Calculations on BiF6La (Amm2) with r2SCAN yield an average atomic basin volume of lanthanum from Bader analysis of 17.0 Å³, an average atomic basin volume of bismuth from Bader analysis of 16.0 Å³ and an average atomic basin volume of fluorine from Bader analysis of 13.0 Å³.
With r2SCAN, we obtain for Ag5GaSc6 (Cmmm) an average atomic basin volume of scandium from Bader analysis of 12.1 Å³, an average atomic basin volume of silver from Bader analysis of 27.4 Å³ and an average atomic basin volume of gallium from Bader analysis of 27.3 Å³.
With r2SCAN+rVV10, we obtain for C9H15NO7 (P21) an average atomic basin volume of carbon from Bader analysis of 9.4 Å³, an average atomic basin volume of hydrogen from Bader analysis of 4.2 Å³, an average atomic basin volume of oxygen from Bader analysis of 15.4 Å³ and an average atomic basin volume of nitrogen from Bader analysis of 11.6 Å³.
With r2SCAN+rVV10, we obtain for AuCl5K6 (C2/m) an average atomic basin volume of potassium from Bader analysis of 21.3 Å³, an average atomic basin volume of gold from Bader analysis of 48.4 Å³ and an average atomic basin volume of chlorine from Bader analysis of 39.4 Å³.
Calculations on GaPtSr2 (P21/m) with r2SCAN yield an average atomic basin volume of strontium from Bader analysis of 22.2 Å³, an average atomic basin volume of platinum from Bader analysis of 39.4 Å³ and an average atomic basin volume of gallium from Bader analysis of 32.2 Å³.
With r2SCAN, we obtain for InPd6Zn5 (Cmmm) an average atomic basin volume of palladium from Bader analysis of 17.0 Å³, an average atomic basin volume of zinc from Bader analysis of 11.5 Å³ and an average atomic basin volume of indium from Bader analysis of 15.0 Å³.
With r2SCAN, we obtain for Al5Er3O12 (Ia-3d) an average atomic basin volume of erbium from Bader analysis of 12.0 Å³, an average atomic basin volume of aluminum from Bader analysis of 3.4 Å³ and an average atomic basin volume of oxygen from Bader analysis of 13.3 Å³.
With r2SCAN, we obtain for CaCoN2Sr (C2/m) an average atomic basin volume of strontium from Bader analysis of 19.2 Å³, an average atomic basin volume of calcium from Bader analysis of 14.0 Å³, an average atomic basin volume of cobalt from Bader analysis of 17.5 Å³ and an average atomic basin volume of nitrogen from Bader analysis of 17.4 Å³.
Calculations on Cs4La3PaSe8 (R-3m) with r2SCAN+rVV10 yield an average atomic basin volume of cesium from Bader analysis of 38.8 Å³, an average atomic basin volume of lanthanum from Bader analysis of 22.8 Å³, an average atomic basin volume of protactinium from Bader analysis of 23.1 Å³ and an average atomic basin volume of selenium from Bader analysis of 39.3 Å³.
With r2SCAN+rVV10, we obtain for Bi2Cs2InNa (Ibam) an average atomic basin volume of cesium from Bader analysis of 44.0 Å³, an average atomic basin volume of sodium from Bader analysis of 11.2 Å³, an average atomic basin volume of indium from Bader analysis of 27.4 Å³ and an average atomic basin volume of bismuth from Bader analysis of 57.6 Å³.
With r2SCAN, we obtain for Co2Ga2Ir2MnTi (P-4m2) an average atomic basin volume of titanium from Bader analysis of 8.7 Å³, an average atomic basin volume of manganese from Bader analysis of 9.9 Å³, an average atomic basin volume of cobalt from Bader analysis of 12.0 Å³, an average atomic basin volume of iridium from Bader analysis of 20.1 Å³ and an average atomic basin volume of gallium from Bader analysis of 11.2 Å³.
With r2SCAN, we obtain for Ir2Mg3RhSn3 (P-62m) an average atomic basin volume of magnesium from Bader analysis of 5.7 Å³, an average atomic basin volume of rhodium from Bader analysis of 22.0 Å³, an average atomic basin volume of iridium from Bader analysis of 29.0 Å³ and an average atomic basin volume of tin from Bader analysis of 21.4 Å³.